Computed values

According to r2SCAN, the (11-20) surface of CsY2TlSe4 [P-6m2] (6.2 Å film) has a calculated band gap of 1.9 eV. At the PBEsol+DMFT level, the neutral point defect Fe(Ga) in Mn2FeGaC (manganese iron gallium carbide) [P4/mmm] (30-atom host supercell) shows a largest lasting moment of a d shell in the paramagnet of 2.724 μB and a largest instantaneous moment of a d shell of 2.957 μB. According to r2SCAN+SOC, Sc2Se (scandium selenide) [P6_3/mmc] has a density of states within about 0.2 eV of the Fermi level of 1.732 states/eV per atom. According to AM05, the (100) surface of RbKSb2S4 [C2] (19.0 Å film) has a calculated band gap of 1.7 eV. At the r2SCAN level, MgAs2 (magnesium arsenide) [I4_122] shows a lattice constant a of 7.946 Å and a lattice constant c of 4.602 Å. According to r2SCAN+rVV10, a neutral Se-on-S antisite (site 2 of 3) in Ta2W2S3Se5 [P3m1] (36-atom cell, from the pure elements) has a formation energy of 0.4 eV. According to MACE-MPA-0+D3(BJ) (machine-learned potential), the (11-20) facet of InGa4P5 (indium gallium phosphide) [R3m] (t_film = 7.8 Å) has a surface energy of 0.9 J/m². At the r2SCAN+D3(BJ) level, trigonal potassium fluorogermanate shows a bulk modulus of 39 GPa. According to optB86b-vdW, Co2MoSi3 (cobalt molybdenum silicide) [R3m] (remark: doubtful: the gap is so narrow that the bands may be inverted) has a hole mass (harmonic mean over directions) of 0.941 m_e. According to PBEsol, Sc7BiTe2Se2 [P1] (pair in the close arrangement) has a density of states within about 0.4 eV of the Fermi level of 0.906 states/eV per atom. At the PBEsol level, the (11-20) facet of Zn-Sn-Bi compound ZnSn2Bi [R3m] (t_film = 4.4 Å) (remark: doubtful) shows a density of states within about 0.2 eV of the Fermi level of 0.276 states/eV per atom. At the HISS level, the point defect H(O) in corundum-type vanadium trioxide [R-3c] (1/24 substitution) shows a net spin moment of the cell of 33 μB and a largest spin moment on one atom of 1.859 μB. According to r2SCAN+rVV10, the point defect Mg(Co) in chi-WCo3 (1/18 substitution) has a density of states within about 0.4 eV of the Fermi level of 0.627 states/eV per atom, a spin polarisation near the Fermi level of 1.01 %, a net spin moment of the cell of 7.556 μB and a largest spin moment on one atom of 1.003 μB. According to r2SCAN, the (110) facet of CsLiPbSe2 (cesium lithium lead selenide) [C2/m] (t_film = 8.6 Å) has a surface energy of 0.2 J/m². According to r2SCAN+D3(BJ), the point defect Ga(Mn) in Ag2MnI4 (silver manganese iodide) [P-42m] (1/4 substitution) has a net spin moment of the cell of 16 μB and a largest spin moment on one atom of 4.526 μB. According to PET-OMat-S (machine-learned potential), In6P4SbAs [Pm] has a bulk modulus of 51 GPa. At the HISS level, the Ba-Sr-Zn-Al compound BaSrZnAl [R3m] shows a density of states within about 0.4 eV of the Fermi level of 0.761 states/eV per atom. According to r2SCAN+SOC, a neutral H interstitial in Ta2Mo [I4/mmm] (27-atom cell) has a density of states within about 0.4 eV of the Fermi level of 0.833 states/eV per atom. At the r2SCAN level, Be2ZnSe3 (beryllium zinc selenide) [Cc] shows a formation energy of -0.9 eV per atom. At the r2SCAN level, CaAlAsO (11-20) [P6_3mc] (t_film = 7.8 Å) shows an electron affinity of 2.2 eV. According to r2SCAN, Ba2Sr2ZnHgBi4 [Cm] has an energy of mixing from BaSrZnBi2 and BaSrHgBi2 in the Cmc21 structure of 1.615 meV/atom. At the HSE06 level, BaCaMo2O8 (barium calcium molybdenum oxide) [I-4] shows a density of 4.578 g/cm³, a mean distance to the nearest neighbour of 1.906 Å, a lattice constant a of 5.455 Å, a lattice constant c of 12.12 Å, a mean distance from Ba to its 8 nearest neighbours of 2.701 Å and a mean distance from Ca to its 8 nearest neighbours of 2.576 Å. According to PET-OMat-S (machine-learned potential), the neutral point defect V(Y) (next to 12 Fe, 3 Nb and 1 Y) in Y-Nb-Fe compound Y3NbFe8 [Cm] (relative to the pure elements, supercell of 36 atoms) has a formation energy of 2.1 eV. According to r2SCAN, the Nb-Rh-Cu-Al compound Nb3Rh2Cu2Al [Pmm2] has a density of states within about 0.4 eV of the Fermi level of 0.683 states/eV per atom. According to vdW-DF3-opt1, SnGeC2 [Amm2] has a volume of 19 Å³ per atom. According to N12, the point defect Li(Au) in Sr2Pt3AuSi4 (strontium platinum gold silicide) [P-4m2] (1/4 substitution) has a substitution energy of 0.3 eV. According to SCAN+rVV10, a freestanding sheet of CoSI [C2/m] (layer number N = 1) has an ionization potential of 5.4 eV. According to PBEsol, Na3AuCo4O8 (sodium gold cobalt oxide) [Imm2] (remark: doubtful) has a hole mass (harmonic mean over directions) of 4.243 m_e. At the PET-MAD-S 1.6 (machine-learned potential) level, Ge9C [Imm2] shows an elastic Debye temperature of 364.1 K. At the r2SCAN level, the point defect Sb(Zn) in Zn4P6N12O [I-43m] (1/8 substitution) shows a net spin moment of the cell of 1 μB and a largest spin moment on one atom of 0.215 μB. At the HSE06 level, a (111)-oriented slab of Ir-Rh compound IrRh3 (thickness ~11 Å, Sb replacing the outermost Ir atoms) shows a density of states within about 0.2 eV of the Fermi level of 0.847 states/eV per atom. At the PBEsol level, a neutral Zn vacancy in Mg3Zn2Sn [P4/mmm] (54-atom cell, from the pure elements) shows a formation energy of 0.3 eV.